Simulation summary

We ran binary-encounter-Bethe (BEB) theory on Hartree-Fock orbitals with an ωB97M-V threshold on gaseous CoH(CO)2 (name: dicarbonylhydridocobalt) (remark: not checked against measurements; its ionization threshold is unsure) and found that its total electron-impact ionization cross section at 10 eV is 0.278 Å², its total electron-impact ionization cross section at 12 eV is 0.679 Å², its total electron-impact ionization cross section at 15 eV is 1.31 Å² and its total electron-impact ionization cross section at 20 eV is 2.49 Å².